hafnium nitride (Fm-3m), dissolved Zn, element-rich limits at μ_i = μ_i(pure element) or where a vacancy formation energy reaches zero, other compounds neglected / r2SCAN (remark: this method missed its lab check) / equilibrium E_a for Hf-vacancy-assisted diffusion from the ground-state site, Hf-rich: 4.64 eV / equilibrium activation energy for diffusion by the N vacancy mechanism, relative to its most stable site (Hf-rich limit): 4.03 eV / equilibrium activation energy for diffusion by the Hf vacancy mechanism, relative to its most stable site (N-rich limit): 3.76 eV / equilibrium E_a for N-vacancy-assisted diffusion from the ground-state site, N-rich: 6.69 eV